DFT results

Compound	System	Theory	Co–Cl distance (bond broken in the reaction) [Å]	Cobalt-chlorine bond order from Mayer analysis for the bond that the reaction breaks	Si–H distance (bond broken in the reaction) [Å]	Silicon-hydrogen bond order from Mayer analysis for the bond that the reaction breaks	d(Co–H) for the bond formed by the reaction [Å]	Co–H Mayer BO (bond made in the reaction)
reactant complex of the gas-phase ligand exchange Co(tmeda)Cl2 + SiH2Cl2 → CoH(tmeda)Cl + SiHCl3	quartet; tmeda: tetramethylethylenediamine	ωB97X-D3(BJ)	2.24	0.76	1.47	0.94	4.25	0.00